{"formula": "TiNbSi₄", "sg": "#38", "xc": "PBE+D2", "remark": "doubtful: it includes the strain energy of another functional's geometry", "formation energy [eV per atom]": -0.5}
{"formula": "SnPbSi₂Ge₄", "sg": "#82", "xc": "PBE", "energy of mixing from SnSiGe2 and PbSiGe2 in the I-42d structure [meV/atom]": 2.448}
{"formula": "InGa2AlO6", "sg": "Cm", "xc": "PBEsol", "volume [Å³ per atom]": 11}
{"formula": "dithallium oxide", "sg": "#166", "case": "isolated sheet, thickness of 2 layers", "xc": "PBE+D3(BJ)", "ionization energy [eV]": 4.7}